Calculations on the reaction Si-O + NH3 → Si-NH2 + H-O of one molecule with one Si-O bond in amorphous SiOₓ with x = 1.5 (modelled as Si44O66) (at one 1.61 Å bond picked as typical, with the attacked Si bonded to 4 O, and the leaving O to 2 Si at an angle of 165° to the bond, with the molecule beside it, before it reacts) with r2SCAN+rVV10 (remark: the glass is a bond-switching model; other bonds change too) yield a Bader charge of the attacked Si of 3.27 e, a Bader charge of the leaving O of -1.64 e, a Bader charge of the molecule's N of -1.31 e and a Bader charge of the transferred H of 0.46 e.

Calculations on the reaction Si-CH3 + HBr → Si-Br + CH4 of one molecule with one Si-CH3 bond in hydrogenated amorphous silicon carbide (a-SiC:H, 42 at.% H, Si40C44H60 cell) (a single representative Si–C bond, 1.89 Å, whose attacked Si has 4 C nearest neighbours and whose leaving C has 3 H and 1 Si at angles of 111°, 111° and 112° to it, with the molecule next to the bond prior to reaction) with r2SCAN+rVV10 (remark: the glass is a bond-switching model) yield a Bader charge of the attacked Si of 2.73 e, a Bader charge of the leaving C of -0.71 e, a Bader charge of the molecule's Br of -0.30 e and a Bader charge of the transferred H of 0.21 e.